Computed values

Formula, Space group, Functional, Result
tetragonal FePtRh₄, P4/mmm, r²SCAN, states at Fermi level with spin-orbit coupling 1.10 per eV per atom; cohesive energy with spin-orbit coupling 5.18 eV/atom
orthorhombic AlHf₅, Cmmm, r²SCAN, states at Fermi level with spin-orbit coupling 0.98 per eV per atom; cohesive energy with spin-orbit coupling 5.75 eV/atom
monoclinic Fe₂NbSb₂V, Pm, r²SCAN, states at Fermi level with spin-orbit coupling 0.011 per eV per atom
tetragonal CuPtZr₄, I422, r²SCAN, states at Fermi level with spin-orbit coupling 0.97 per eV per atom; cohesive energy with spin-orbit coupling 5.71 eV/atom
ZrNb2Ir, F-43m, r²SCAN, states at Fermi level with spin-orbit coupling 0.65 per eV per atom; cohesive energy with spin-orbit coupling 6.60 eV/atom
rhombohedral Ir₆Ta₇, R-3m, r²SCAN, states at Fermi level with spin-orbit coupling 0.66 per eV per atom; cohesive energy with spin-orbit coupling 7.59 eV/atom
rhombohedral CoFeSb₂Ti₂, R3m, r²SCAN, states at Fermi level with spin-orbit coupling 0.43 per eV per atom
Mg4Pt15Sn, P4/mmm, r²SCAN, states at Fermi level with spin-orbit coupling 0.87 per eV per atom
Pt5GeSb, P4/mmm, r²SCAN, states at Fermi level with spin-orbit coupling 0.60 per eV per atom
K4AgPu3Se8, R-3m, r²SCAN+rVV10, states at Fermi level with spin-orbit coupling 0.74 per eV per atom
La12Ni6Au, Im-3, r²SCAN, states at Fermi level with spin-orbit coupling 0.82 per eV per atom
Mg2Au6ZnAl, P-1, r²SCAN, states at Fermi level with spin-orbit coupling 0.27 per eV per atom